Formula	Space group	System	Theory	Remark	Result
an adlayer of SiH on Si-terminated TiSi(210) (axes b < c < a)	-	0.97 nm² cell	rev-vdW-DF2	not checked against measurements	adsorbate formation energy averaged over the layer, 1.0 nm⁻², with chemical potentials set by SiH4(g) and H2(g) -0.16 eV; adsorbate formation energy averaged over the layer, 4.1 nm⁻², with chemical potentials set by SiH4(g) and H2(g) -0.47 eV; adsorbate formation energy averaged over the layer, 6.2 nm⁻², with chemical potentials set by SiH4(g) and H2(g) -0.47 eV; adsorbate formation energy averaged over the layer, 8.2 nm⁻², with chemical potentials set by SiH4(g) and H2(g) -0.46 eV; adsorbate formation energy averaged over the layer, 10.3 nm⁻², with chemical potentials set by SiH4(g) and H2(g) -0.45 eV; adsorbate formation energy averaged over the layer, 12.3 nm⁻², with chemical potentials set by SiH4(g) and H2(g) -0.40 eV
reaction Ru(CH2CHCHCH2)(PhEt)* → Ru(CH2CHCHCH2)* + PhEt* on Ru(0001)	-	PhEt: ethylbenzene	harmonic transition-state theory on rev-vdW-DF2	this method missed its lab check on barriers	log10(k_1/s⁻¹), forward step, T = 200 °C 11.8; log10(k_1/s⁻¹), forward step, T = 300 °C 12.1; log10(k_1/s⁻¹), forward step, T = 400 °C 12.2; log10(k_rev/s⁻¹) at 300 °C, per site at unit coverages 2.5; log10 of the reactive sticking probability at 300 °C 0.0
monoclinic hafnium oxide	P21/c	F-on-O substitution next to F at an interstitial site, charge -1, spin 1/2, on the O site with 3 Hf at a mean 2.08 Å, about C1 symmetry, nucleus: O with 4 Hf at 2.13 to 2.23 Å, 2.23 Å from the atom with the most spin	PBEsol on HSE06 geometries	-	isotropic hyperfine parameter a for ¹⁷O -2.66 MHz; axial component of the ¹⁷O hyperfine tensor, (A∥ − A_iso)/2 -3.81 MHz; oxygen-17 quadrupole coupling constant (QCC) -0.93 MHz; spin-up minus spin-down electron count in the atom's Voronoi cell 0.049 electrons
gas-phase ion-pair formation e⁻ + B(vinyl)3 → B(vinyl)2⁺ + C2H3⁻ + e⁻	-	-	r²SCAN-D4//ωB97X-D3(BJ)	not checked against measurements	thermodynamic threshold energy at 0 K 10.17 eV
(111) SrTiO3/LaScO3 perovskite SL	-	3 and 1 cation planes in turn, stress-free, space group P1	r²SCAN+rVV10	not checked against measurements; its symmetry isn't settled	average length of the bonds to scandium 2.064 Å; minimum bond length around Sc 2.051 Å; effective CN of Sc atoms 6; max. Sc displacement from ideal site 0.01 Å; max. O displacement from ideal site 0.42 Å
AlN (wurtzite), Sc content 16.7% of cation sites	-	(0001) film at -1% biaxial strain, one quasi-random Al40Sc8N48 cell	r²SCAN+rVV10	-	unit-cell volume per cation site 21.63 Å3; ratio of the c to the a lattice parameter 1.601; mean wurtzite u value 0.3832; average biaxial film stress σ_f (compressive negative) -4.1 GPa
bulk SiGe (F-43m) in which Bi substitutes for 6.25% of the Si (N_Bi = 1.5×10²¹ cm⁻³)	-	ordered alloy, periodic array of neutral dopants, at the undoped r2SCAN lattice	r2SCAN	not checked against measurements; rough, as the carriers share unlike valleys	mean stress-free linear lattice strain 0.787 %; doping-induced linear strain coefficient β (ε = βN) 5.37 Å3; theoretical lattice-strain contribution to the doping-induced band gap change 0.036 eV
diamond cubic silicon	-	Au at a substitutional site next to Te at a substitutional site, net spin 2 μB at charge +1 and 1 μB at charge 0	HISS	the spin is unsure; such values missed their lab check	structural relaxation energy of the q = +1 state from the atomic positions of the q = 0 state 0.18 eV; Huang–Rhys factor on the q = +1 potential energy surface, starting from the q = 0 structure 12; effective mode energy in charge state +1, one-dimensional +1/0 configuration coordinate 16 meV; structural relaxation energy of the q = 0 state from the atomic positions of the q = +1 state 0.17 eV; Huang–Rhys factor on the q = 0 potential energy surface, starting from the q = +1 structure 11; effective mode energy in charge state 0, one-dimensional +1/0 configuration coordinate 15 meV
otherwise clean Si(001)-2×1, with its top layer of Ge	-	reaction AsH* → As* + H* (decomposition of an adsorbed fragment; the group's H moves to a surface Ge atom that is two bonds from its site) bridging the two atoms of one dimer (Ge and Ge), 2.36 nm² cell	RPBE//r²SCAN+rVV10	not checked against measurements	reaction energy 0.23 eV
AlN(0001) with its top Al layer fully capped by NH2 and NH3 in a 3:1 ratio	-	surface N atom (bonded to 3 H and Al; donating 3 H bonds to N; level with the surface's top heavy atom; one of 3 alike)	r²SCAN on r²SCAN+rVV10 geometries	the slab has an unscreened polarization field	ground-state QTAIM charge of N -1.55 e; final-state Bader charge of N, including the core-hole charge -1.45 e
amorphous La2O3/amorphous HfO2 heterostructure	-	O atom (bonded to 1 Hf at 1.92 Å and 2 La at 2.28 to 2.33 Å; 0.9 Å into the amorphous HfO2 from the interface) in a stack	HSE06 ΔSCF	atoms' shifts narrowly missed their lab check; one small model of the interface; includes this model's interface dipole	oxygen 1s binding energy minus its average over the interior of the amorphous La2O3 layer 0.72 eV
polar orthorhombic (Pca2_1) HfO2, La on 6.25% of cation sites, Al on 6.25% of cation sites, compensating O vacancies on 3.12% of O sites	-	stress-free, one quasi-random Hf28La2Al2O62 cell, single domain, axis 1 the long one and 3 along the polarization as counted from fluorite	r²SCAN+rVV10	not checked against measurements; the polar phase is strongly distorted	elastic constant C44 66 GPa; elastic constant C55 57 GPa; elastic constant C66 85 GPa